First-principles data

When the 10 O atoms (those within 4 Å of the defect) at an O vacancy (charge 0; the missing O was bonded to 2 In, 1 Ga and 1 Zn; nearest metals Zn at 1.5 Å, Ga at 1.6 Å, In at 2.3 Å, In at 2.6 Å and Zn at 3.8 Å) in amorphous InGaZnO4 of low density (5.53 g/cm³) is calculated with r2SCAN (remark: not checked against measurements; a learned potential made the glass), the average O 1s XPS binding-energy shift (initial-state approximation, referenced to the same atoms without the defect) is -0.03 eV.